First-principles data

crystal; symmetry; theory; remark; ΔE_mix vs. Pnma SrZrO₃ and Pnma SrPbO₃ [meV per atom]
Sr4Zr3PbO12; P-1; mBEEF; doubtful: it includes the strain energy of another functional's geometry; 1.833
strontium zirconium lead oxide (Sr₄ZrPb₃O₁₂); P1̄; HSE06; doubtful: it includes the strain energy of another functional's geometry; 0.212